Computed values

Task: estimate the r2SCAN+rVV10 result for HfOS (P63mc).
Answer: energy of formation -2.63 eV per atom

Task: estimate the r2SCAN result for thortveitite-type Cu<sub>2</sub>As<sub>2</sub>O<sub>7</sub>.
Answer: energy of formation -1.10 eV per atom